DFT results

Q: What does SevenNet-0 (machine-learned potential) give for PdPt2Sb2 in R-3m (+2% uniaxial deformation along [11-20], cell otherwise fixed)?
A: The E_strain is 3.188 meV per atom and the σ (uniaxial, tension positive) is 2.455 GPa.

Q: What does PET-OMat-S (machine-learned potential) give for Cu3AgIn5 in I-4m2 (+1.5% shear strain between [001] and [100])?
A: The E_strain is 0.237 meV per atom and the shearing stress (τ) is 0.249 GPa.

Q: What does MEAM (force field) give for hcp titanium ([0001]–[11-20] shear strain: +6.75%)?
A: The E_strain is 9.587 meV per atom and the shearing stress (τ) is 2.614 GPa.

Task: estimate the rigid-ion Morse (force field) result for θ-Al2O3 in C2/m (+2.25% shear strain between [100] and [010]).
Answer: E_strain 1.742 meV per atom and shearing stress (τ) 2.779 GPa

Task: estimate the GGA-PBEsol result for Rb2K2AgAuP2 in Pm (+1.5% biaxial strain in the (010) plane, other dimensions held).
Answer: E_strain 2.190 meV per atom and direction-averaged in-plane stress σ_ip (positive for tension) 0.811 GPa

Task: estimate the r2SCAN+D3(BJ) result for Hf2Sn3Se10 in C2/m (+1.5% biaxial strain in the (001) plane, other dimensions held).
Answer: E_strain 3.002 meV per atom and direction-averaged in-plane stress σ_ip (positive for tension) 1.258 GPa

Task: estimate the CHGNet 0.3.0 (machine-learned potential) result for cubic SrSnO3 in Pm-3m (-1.5% biaxial strain in the (111) plane).
Answer: E_strain 4.522 meV per atom and direction-averaged in-plane stress σ_ip (positive for tension) -3.603 GPa

Task: estimate the MACE-MPA-0 (machine-learned potential) result for Cr2FeGaN in P4/mmm (+1.2% biaxial strain in the (001) plane).
Answer: E_strain 2.356 meV per atom and direction-averaged in-plane stress σ_ip (positive for tension) 2.716 GPa

Q: What does PET-OMat-S (machine-learned potential) give for USiS in P4/nmm (+0.8% biaxial strain in the (001) plane)?
A: The E_strain is 2.174 meV per atom and the direction-averaged in-plane stress σ_ip (positive for tension) is 2.252 GPa.

Task: estimate the EAM (force field) result for MoNi7 in P-6m2 ((0001)-plane biaxial strain: +1%).
Answer: E_strain 2.561 meV per atom and direction-averaged in-plane stress σ_ip (positive for tension) 3.445 GPa

Q: What does rev-vdW-DF2 give for Sb8S9 in R-3m (-2.4% uniaxial strain along [1-100])?
A: The E_strain is 3.048 meV per atom and the σ (uniaxial, tension positive) is -1.594 GPa.

Q: What does GGA-PBEsol give for TiAu2 in I4/mmm ((110)-plane biaxial strain: +1.5%) (remark: doubtful)?
A: The E_strain is 7.696 meV per atom.

Q: What does PET-OMAD-S (machine-learned potential) give for B8P6SbAs in Amm2 (-3.6% uniaxial deformation along [001], cell otherwise fixed)?
A: The E_strain is 13.95 meV per atom and the σ (uniaxial, tension positive) is -10.05 GPa.

Task: estimate the GGA-PBEsol result for In8Al2P8BiSb in Pm ((010)-plane biaxial strain: +2%).
Answer: E_strain 7.583 meV per atom and direction-averaged in-plane stress σ_ip (positive for tension) 2.303 GPa

Task: estimate the PET-OMAD-S (machine-learned potential) result for MgHfPtZn in P4_2/mmc ((001)-plane biaxial strain: +2.4%).
Answer: E_strain 6.757 meV per atom and direction-averaged in-plane stress σ_ip (positive for tension) 2.727 GPa

Task: estimate the DFT-LDA result for Zr2PtS6 in P-31m ((0001)-plane biaxial strain: -1%).
Answer: E_strain 1.749 meV per atom and direction-averaged in-plane stress σ_ip (positive for tension) -1.309 GPa

Q: What does r2SCAN meta-GGA give for bixbyite indium(III) oxide ((111)-plane biaxial strain: +1.5%)?
A: The E_strain is 4.288 meV per atom and the direction-averaged in-plane stress σ_ip (positive for tension) is 3.674 GPa.

Q: What does GGA-PBEsol give for MgCd4S4Te in R3m (-1.2% uniaxial strain parallel to [0001])?
A: The E_strain is 0.709 meV per atom and the σ (uniaxial, tension positive) is -0.716 GPa.

Q: What does SG4 give for kesterite-type CZTSe ((110)-plane biaxial strain: +2.25%)?
A: The E_strain is 7.462 meV per atom and the direction-averaged in-plane stress σ_ip (positive for tension) is 2.402 GPa.

Q: What does HSE06 hybrid DFT give for Sc2PdSi2 in C2/m (+1.2% uniaxial strain along [001])?
A: The E_strain is 1.312 meV per atom and the σ (uniaxial, tension positive) is 2.007 GPa.

Q: What does r2SCAN+D3(BJ) give for In5GaSe6 in Cm ((001)-plane biaxial strain: +1%)?
A: The E_strain is 1.530 meV per atom and the direction-averaged in-plane stress σ_ip (positive for tension) is 0.865 GPa.

Task: estimate the PET-OMat-S (machine-learned potential) result for CoIn8 in P-62m ((0001)-plane biaxial strain: +0.75%).
Answer: E_strain 0.375 meV per atom and direction-averaged in-plane stress σ_ip (positive for tension) 0.319 GPa

Q: What does r2SCAN+rVV10 give for Ge2ZrF8 in C2/m (+1% uniaxial strain along [010], other dimensions held)?
A: The E_strain is 0.211 meV per atom and the σ (uniaxial, tension positive) is 1.222 GPa.

Task: estimate the PET-OMat-S (machine-learned potential) result for MgCd3SeTe3 in P3m1 (-2.4% biaxial strain in the (0001) plane).
Answer: E_strain 8.310 meV per atom and direction-averaged in-plane stress σ_ip (positive for tension) -1.663 GPa